First-principles data

Within r2SCAN, TcO3 (Pmmm, no. 47) (species: H2 O2) is found to have an energy liberated on incorporation of H2 of 2.49 eV per molecule, a first-step gravimetric H2 capacity of 0.22 %, an energy liberated on incorporation of O2 of 1.48 eV per molecule and a first-step gravimetric O2 capacity of 5.5 %.
Zr5NiSb3 (P6_3/mcm, no. 193) was studied in r2SCAN, where its energy liberated on incorporation of H2 equals 1.01 eV per molecule and its first-step gravimetric H2 capacity equals 0.53 %.